Simulation summary

Formula & Symmetry & Case & Method & Remark & Result \\
\hline
Sr$_{3}$AlSb$_{3}$ & Cmce & erbium replacing strontium (Er$_{Sr}$), Wyckoff position 8f (0, 0.19, 0.15), at the chemical potential limit most favorable to the defect & r2SCAN+rVV10 with HSE06 band edges & - & formation energy at the VBM for charge state +1 0.20 eV; formation energy at the VBM for charge state 0 1.20 eV \\
skutterudite iridium triphosphide & Im$\bar{3}$ & silicon replacing phosphorus (Si$_{P}$), Δμ at the growth limit of lowest defect ΔH$_{f}$ & r2SCAN with HSE06 band edges & - & formation energy at the VBM for charge state 0 -0.03 eV; formation energy at the VBM for charge state -1 -0.02 eV \\
MgPdPt2O6 & Cmmm & Pd on Pt's site, in equilibrium with the phases into which the crystal would decompose & r2SCAN with HSE06 band edges & further charges may be stable & formation energy at the VBM for charge state 0 0.41 eV; formation energy at the VBM for charge state -1 1.90 eV \\
PdSe & P42/mbc & interstitial Pd, in the growth that favours it most & r2SCAN with HSE06 band edges & further charges may be stable & formation energy at the VBM for charge state +4 1.64 eV; formation energy at the VBM for charge state +3 1.27 eV; formation energy at the VBM for charge state 0 1.20 eV \\